SrPd2In3 (space group Cmcm) was studied in r²SCAN, where its atomic volume equals 22.9 Å3/atom.
Within r²SCAN, PdCuAg₁₄ (space group Amm2, No. 38) is found to have an atomic volume of 16.8 Å3/atom.